Calculated properties

According to DFT-LDA, Sr substituting for Hf in Hf2S (space group P63/mmc) (1 in 16) has a DOS near E$_{F}$ (about ±0.4 eV) of 0.449 states/eV per atom.

At the HSE06 hybrid DFT level, Zr$_{3}$Ir$_{2}$NiZn$_{2}$Ga (space group #8) shows a DOS near E$_{F}$ (about ±0.4 eV) of 0.505 states/eV per atom.

At the r2SCAN+SOC level, gold at the rhodium position (Au$_\text{Rh}$) in YRhBi$_{2}$ (space group #12) (substituted fraction x = 1/8) (remark: doubtful: it includes the strain energy of another functional's geometry) shows a substitutional energy of 0.2 eV.

According to HSE12s, the (100) surface of Co2NiCu (space group I-4m2) (7.0 Å film) has a calculated electronic band gap of 0.0 eV.

At the EV93 level, the (100) surface of Sr2Sb (space group I4/mmm) (12.4 Å film) shows an E$_{vac}$ − E$_{F}$ of 2.4 eV.

According to DFT (PBEsol), TiMn$_{2}$Pt$_{3}$ (space group #65) (remark: not the ground state) has a DOS near E$_{F}$ (about ±0.4 eV) of 0.736 states/eV per atom, a DOS spin polarization near E$_{F}$ of -19.13 %, a G$_{H}$ of 86.50 GPa, an isotropic Young's modulus in the Voigt–Reuss–Hill (VRH) scheme of 224.5 GPa, a maximum atom-resolved spin moment of 3.712 μB and a Poisson's ratio (Voigt–Reuss–Hill average) of 0.298.

According to r2SCAN+rVV10, Cd$_{4}$S$_{3}$Se (space group #160) has a calculated largest spacing between adjacent energy levels near the Fermi level of 1.092 eV and a calculated gap between the highest occupied and lowest unoccupied levels of 1.092 eV.

At the r2SCAN meta-GGA level, a Sc$_{5}$AsTe$_{5}$(100) slab (space group #12) (slab thickness = 6.0 Å) shows a ⟨d$_{NN}$⟩ of 2.774 Å, a film thickness t from the outermost nuclear positions of 4.462 Å and a minimum nearest-neighbour distance of 2.616 Å.

At the r2SCAN meta-GGA level, gallium at the germanium position (Ga$_\text{Ge}$) (site 1 of 3) in triclinic CaGe$_{2}$O$_{5}$ (substituted fraction x = 1/8) shows a unit cell dimension a of 5.452 Å, a lattice constant b of 5.543 Å, a unit-cell parameter c of 6.966 Å, an average nearest-neighbor distance at the 6-coordinate dopant site of 1.969 Å and a volume change per atom of 1.577 %.

At the r2SCAN meta-GGA level, a neutral nickel-on-iron antisite defect (Ni$_\text{Fe}$) (site 2 of 2) in FePtNi$_{2}$ (space group #139) (supercell of 48 atoms) shows a DOS near E$_{F}$ (about ±0.4 eV) of 0.628 states/eV per atom, a DOS spin polarization near E$_{F}$ of -61.72 %, a cell spin magnetic moment of 59.4 μB and a maximum atom-resolved spin moment of 3.358 μB.

According to PET-OMat-S (machine-learned potential), a neutral nickel vacancy (V$_\text{Ni}$) (next to 6 Cu and 6 Ni) in Ni$_{3}$AgCu$_{4}$ (space group #25) (32-atom simulation cell, with respect to the elemental phases) has a defect formation enthalpy ΔH$_{f}$ of 1.5 eV.

According to mBEEF, a W$_{5}$Ag(010) slab (space group #65) (slab thickness = 13.9 Å) has a DOS near E$_{F}$ (about ±0.2 eV) of 0.962 states/eV per atom.

At the r2SCAN meta-GGA level, a neutral phosphorus vacancy (V$_\text{P}$) (site 2 of 2) in In$_{5}$P$_{2}$Sb$_{3}$ (space group #8) (40-atom simulation cell, with respect to the elemental phases) (remark: doubtful) shows a defect formation enthalpy ΔH$_{f}$ of 2.2 eV.

According to DFT-LDA, a SrAgCrTe$_{3}$(010) slab (space group #11) (slab thickness = 6.3 Å) (remark: doubtful: it includes the strain energy of another functional's geometry) has a surface energy of 0.8 J/m2.

At the DFT (PBEsol) level, an IrAl$_{3}$(100) slab (space group #136) (slab thickness = 9.8 Å) shows an E$_{vac}$ − E$_{F}$ of 4.5 eV.

According to rev-vdW-DF2, a sheet of PuOI (space group #129) (1L) has a ⟨d$_{NN}$⟩ of 2.657 Å, a distance between the outermost atomic planes of 6.045 Å and a unit cell dimension a of 3.972 Å.

According to DFT (PBEsol), CoPd$_{2}$CuO (space group #123) has a crystal density of 9.273 g/cc, a ⟨d$_{NN}$⟩ of 2.098 Å, a mean separation ⟨d⟩ between palladium and its 2 closest neighbors of 2.120 Å and a mean separation ⟨d⟩ between cobalt and its 2 closest neighbors of 1.749 Å.

At the r2SCAN meta-GGA level, zirconium at the scandium position (Zr$_\text{Sc}$) in LaSc$_{2}$Ga$_{2}$ (space group #139) (substituted fraction x = 1/10) shows a unit cell dimension a of 4.433 Å, a unit-cell parameter c of 12.30 Å, an average nearest-neighbor distance at the 8-coordinate dopant site of 2.985 Å and a volume change per atom of -0.130 %.

According to BEEF-vdW, a sheet of ZrTiS$_{4}$ (space group #10) (1L) has a cleavage energy E$_{cl}$ of 0.2 J/m2.

At the r2SCAN+D3(BJ) level, a neutral nitrogen interstitial (N$_\text{i}$) in Pt$_{3}$Cu (space group #12) (supercell of 36 atoms) shows a DOS near E$_{F}$ (about ±0.4 eV) of 0.876 states/eV per atom.

According to HSE06 hybrid DFT, a neutral hydrogen interstitial (H$_\text{i}$) in ScAgGa (space group #187) (supercell of 36 atoms) has a DOS near E$_{F}$ (about ±0.4 eV) of 0.411 states/eV per atom.

According to TM, Nb$_{3}$S$_{4}$ (space group #176) has a DOS near E$_{F}$ (about ±0.4 eV) of 0.446 states/eV per atom.

According to DFT (PBEsol), a neutral helium interstitial (He$_\text{i}$) in Ag$_{3}$SeF$_{2}$ (space group #71) (supercell of 30 atoms) has a DOS near E$_{F}$ (about ±0.4 eV) of 0.227 states/eV per atom.

At the TASK level, a Li$_{2}$BaSrSb$_{2}$(11$\bar{2}$0) slab (space group #164) (slab thickness = 4.8 Å) shows an EA of 0.7 eV.